Simulation summary

| Formula | Space group | Case | Functional | Remark | Result | expt. |
|---|---|---|---|---|---|---|
| AuInTe2 | - | neutral Au vacancy in a sheet, 32-atom cell | HSE12 | - | ionization energy 5.96 eV | - |
| Zr2O | Pnnm, orthorhombic | (0 0 1) surface, 9.6 Å thick film | r2SCAN+D3(BJ)-ATM | - | surface energy γ 2.05 J/m2 | - |
| Cu3Au2 | I4/mmm, tetragonal | (1 0 1) surface, 9.0 Å thick film | r2SCAN | - | surface energy γ 1.43 J/m2 | Cu0.6Au0.4 (alloy): mean surface energy 0.93 J/m² (1123 K) |
| MoW3S3Te5 | P1, triclinic | - | r2SCAN+rVV10 | - | a 3.390 Å; unit cell dimension b 5.869 Å; lattice parameter c 14.15 Å | - |
| NiPdCaP2 | I-4m2, tetragonal | (1 0 0) surface, 6.0 Å thick film | MS-B86bl | - | vacuum work function 3.72 eV | - |
| Nb2Al2C3 | C2/m, monoclinic | - | HSE06 | - | ΔH_f -0.06 eV per atom | - |
| Al4CoIr2La | R-3m, rhombohedral | neutral V_Al defect (4-fold site), supercell size: 32 atoms | HSE06 | - | electronic density of states near the Fermi level (within about 0.4 eV) 0.352 states/eV per atom | - |
| Ge11Si | C2, monoclinic | Sn_Ge defect (site 4 of 8), 1 of 33 replaced | B1WC | doubtful: the step to a band edge, which was taken from another method's bands, may not hold here | computed largest eigenvalue gap in the neighborhood of the Fermi level 0.823 eV; computed gap between the highest occupied and lowest unoccupied levels 0.823 eV | - |